{"compound": "hydroxylated (1̄11) surface of monoclinic HfO₂ with 2.3 terminal and 2.3 bridging OH groups per nm²", "system": "surface Hf atom (bonded to 6 O, and to O of the adsorbate; 1.5 Å below the adsorbate-free surface's top heavy atom; one of 2 alike) beside intact adsorbed acetylacetone (enol), adsorbed at a surface density of 0.76 × 10¹⁴ per cm²", "method": "HSE06 ΔSCF on r²SCAN+rVV10 geometries", "remark": "its lab check passed, but had no case like this; at best metastable, as a reacted form is lower; a bond of the surface opens; less sure for a transition metal in a compound", "core-level Hf 4f7/2 binding-energy shift (relative to the substrate's own line) [eV]": 0.04}